## Na$_{3}$TaSeS$_{3}$ (Cm, monoclinic)
HSE06 hybrid DFT results
transverse speed of sound in a polycrystal: 1.484 km/s
elastic Debye temperature: 161.3 K

## CoPdB2 (Amm2)
DFT (PBEsol) results
transverse speed of sound in a polycrystal: 3.317 km/s
elastic Debye temperature: 535.4 K

## NaLiH$_{2}$ (P4/mmm, tetragonal)
DFT (PBEsol) results
transverse speed of sound in a polycrystal: 4.773 km/s
elastic Debye temperature: 698.6 K

## PbSi$_{4}$C$_{5}$ (Imm2, orthorhombic)
DFT (PBEsol) results
transverse speed of sound in a polycrystal: 5.235 km/s
elastic Debye temperature: 760.3 K

## Fe2Al3 (P-3m1)
DFT (PBEsol) results
remark: not the ground state
transverse speed of sound in a polycrystal: 3.635 km/s
elastic Debye temperature: 499.3 K

## Mg$_{2}$Sn$_{2}$P$_{3}$As (C2, monoclinic)
PBEsol+D3(BJ) results
transverse speed of sound in a polycrystal: 2.517 km/s
elastic Debye temperature: 288.2 K

## Al$_{3}$GaGeAs$_{2}$Se (Cm, monoclinic)
DFT (PBEsol) results
transverse speed of sound in a polycrystal: 2.958 km/s
elastic Debye temperature: 343.4 K

## Pt$_{3}$Mg (Cmmm, orthorhombic)
rev-vdW-DF2 results
transverse speed of sound in a polycrystal: 2.202 km/s
elastic Debye temperature: 295.5 K

## Mg$_{4}$Au$_{4}$AlGa$_{3}$ (P$\bar{4}$3m, cubic)
PET-OMAD-S (machine-learned potential) results
transverse speed of sound in a polycrystal: 1.665 km/s
elastic Debye temperature: 206.9 K

## In2PSb (C2/m)
HSE06 hybrid DFT results
transverse speed of sound in a polycrystal: 1.894 km/s
elastic Debye temperature: 218.9 K

## RhPtCu$_{2}$Te$_{8}$ (C2/m, monoclinic)
PET-OMat-S (machine-learned potential) results
transverse speed of sound in a polycrystal: 1.586 km/s
elastic Debye temperature: 177.7 K

## Ba$_{2}$Rh$_{4}$Ge$_{2}$AsP (Amm2, orthorhombic)
HSE06 hybrid DFT results
transverse speed of sound in a polycrystal: 2.532 km/s
elastic Debye temperature: 303.6 K

## Al$_{2}$AsSb (P$\bar{4}$m2, tetragonal)
DFT (PBEsol) results
transverse speed of sound in a polycrystal: 2.888 km/s
elastic Debye temperature: 323.4 K

## Ba$_{2}$SnO$_{4}$ (Pbam, orthorhombic)
DFT (PBEsol) results
transverse speed of sound in a polycrystal: 2.383 km/s
elastic Debye temperature: 312.2 K

## Sc$_{2}$MnIr$_{2}$Sn (P$\bar{3}$m1, trigonal)
DFT (PBEsol) results
transverse speed of sound in a polycrystal: 2.020 km/s
elastic Debye temperature: 264.8 K

## Ta$_{2}$TiNi$_{6}$Al$_{3}$ (Immm, orthorhombic)
MACE-MPA-0 (machine-learned potential) results
transverse speed of sound in a polycrystal: 2.332 km/s
elastic Debye temperature: 332.3 K

## Mg$_{2}$CdHgZnSe$_{5}$ (Cm, monoclinic)
DFT (PBEsol) results
transverse speed of sound in a polycrystal: 1.788 km/s
elastic Debye temperature: 201.6 K

## Ba$_{2}$SrGa$_{3}$ (P$\bar{1}$, triclinic)
DFT (PBEsol) results
transverse speed of sound in a polycrystal: 1.546 km/s
elastic Debye temperature: 155.8 K

## ZnAlGaSe$_{4}$ (I$\bar{4}$, tetragonal)
DFT-LDA results
transverse speed of sound in a polycrystal: 2.370 km/s
elastic Debye temperature: 276.7 K

## Cd6S2Te3Se (Cm)
PET-MAD-S 1.6 (machine-learned potential) results
transverse speed of sound in a polycrystal: 1.615 km/s
elastic Debye temperature: 172.8 K

## RhCd$_{2}$ (P4/mmm, tetragonal)
HSE03 results
transverse speed of sound in a polycrystal: 2.247 km/s
elastic Debye temperature: 271.0 K

## Cd3PbSe4 (Pm-3m)
HSEsol results
transverse speed of sound in a polycrystal: 2.027 km/s
elastic Debye temperature: 234.7 K

## Nb$_{2}$Cr$_{3}$Mo (R$\bar{3}$m, rhombohedral)
SevenNet-0 (machine-learned potential) results
transverse speed of sound in a polycrystal: 2.143 km/s
elastic Debye temperature: 294.8 K

## CGeSi4 (Imm2)
r2SCAN meta-GGA results
transverse speed of sound in a polycrystal: 4.967 km/s
elastic Debye temperature: 638.7 K

## In$_{2}$Ga$_{2}$N$_{3}$As (Pmm2, orthorhombic)
DFT (PBEsol) results
transverse speed of sound in a polycrystal: 2.659 km/s
elastic Debye temperature: 353.9 K

## TiNbCo$_{6}$ (P4/mmm, tetragonal)
DFT (PBEsol) results
transverse speed of sound in a polycrystal: 3.272 km/s
elastic Debye temperature: 482.1 K

## WRhO$_{4}$ (Cmmm, orthorhombic)
r2SCAN meta-GGA results
transverse speed of sound in a polycrystal: 3.436 km/s
elastic Debye temperature: 516.5 K

## Cd$_{2}$Mg$_{3}$ZnTe$_{6}$ (P1, triclinic)
SevenNet-0 (machine-learned potential) results
transverse speed of sound in a polycrystal: 1.577 km/s
elastic Debye temperature: 162.8 K

## CdHgZnS$_{3}$ (Imm2, orthorhombic)
DFT (PBEsol) results
transverse speed of sound in a polycrystal: 1.907 km/s
elastic Debye temperature: 224.9 K

## Mg$_{4}$CdZnSe$_{6}$ (P2/m, monoclinic)
DFT (PBEsol) results
transverse speed of sound in a polycrystal: 2.769 km/s
elastic Debye temperature: 335.7 K

## Li6YLuAs4 (C2/m)
DFT (PBEsol) results
transverse speed of sound in a polycrystal: 3.149 km/s
elastic Debye temperature: 403.8 K

## WIr2Rh (Cmcm)
PET-OMat-S (machine-learned potential) results
transverse speed of sound in a polycrystal: 3.059 km/s
elastic Debye temperature: 414.8 K